Sc5Bi4Te in I4/m, (110) surface, ending in half a plane of ScTe over ScBi; r2SCAN+rVV10; work function Φ: 3.61 eV
AlAu2(021) surface in Pnnm, AlAu2-terminated, with Au beneath; r2SCAN; work function Φ: 4.72 eV
Ba9Ge4O(100) surface in I4/m, BaO-terminated, with Ge beneath; r2SCAN; work function Φ: 2.16 eV
SnMnCo2(111) surface in Fm-3m, terminated by half a layer of Co, with Mn beneath; r2SCAN; work function Φ: 4.05 eV
L12 scandium trialuminide(110) surface, terminated by 2 Al, with ScAl beneath; r2SCAN; work function Φ: 4.09 eV
In4RhCa(100) surface in Pmma, terminated by half a layer of In, with In and CaRhIn beneath; r2SCAN; work function Φ: 4.15 eV
Zn6PtCa2(10-10) surface in P-3m1, CaZn-terminated, with 2 Zn beneath; r2SCAN; work function Φ: 2.87 eV
Al3Y9O2(0001) surface in P-3m1, Y3Al-terminated, with O beneath; r2SCAN; work function Φ: 3.53 eV
Mg3Mn2Al18 in Fd-3m, (110) surface, ending in 5 Al over 2 Al; r2SCAN; work function Φ: 4.26 eV
SmIrSb in Pnma, (101) surface, ending in Sm over SmIr; r2SCAN; work function Φ: 3.12 eV
B27 iron monoboride(100) surface, Fe-terminated, with B beneath; r2SCAN; work function Φ: 3.76 eV; vs lab value: FeB (Pnma): work function = 3.6 eV
Ti6O(10-10) surface in P-31m, terminated by 2 Ti, with Ti2O beneath; r2SCAN; work function Φ: 3.23 eV
AuLuSi(10-10) surface in P-6m2, Lu-terminated, with Si beneath; r2SCAN; work function Φ: 2.72 eV
LaBa2B18(100) surface in P4/mmm, Ba2La-terminated, with 3 B beneath; r2SCAN; work function Φ: 1.70 eV
Pd5SbAs(112) surface in P4/mmm, terminated by 2 Pd, with PdSbAs beneath; r2SCAN; work function Φ: 4.79 eV
Sn3Te4(10-11) surface in R-3m, Te-terminated, with Sn and Te beneath; r2SCAN+rVV10; work function Φ: 4.87 eV
Al11Cr4(10-1) surface in P-1, Al-terminated, with Al and CrAl3 beneath; r2SCAN; work function Φ: 4.28 eV
Al8Cr4Dy(110) surface in I4/mmm, terminated by half a layer of Cr, with 2 Al beneath; r2SCAN; work function Φ: 4.28 eV
CrTi3C2As2(10-12) surface in P3m1, terminated by half a layer of C, with Cr beneath; r2SCAN; work function Φ: 4.65 eV
LaIrAs in I41md, (001) surface, ending in half a plane of La over As; r2SCAN; work function Φ: 2.40 eV
TiZr2N(011) surface in Immm, Ti-terminated, with Zr beneath; r2SCAN; work function Φ: 3.62 eV
Cu3Co(PO4)4 in Pm, (010) surface, ending in 0.5 O (out of 2 O) over 2 O, Cu2P2O4, 2 O, 2 O and CuCoP2O4; r2SCAN; work function Φ: 7.79 eV
Y4C5(010) surface in Pbam, terminated by half a layer of Y, with C and Y beneath; r2SCAN; work function Φ: 3.22 eV
Ti5RhSb2 in I4/mcm, (110) surface, ending in 2 Ti over Sb; r2SCAN; work function Φ: 3.84 eV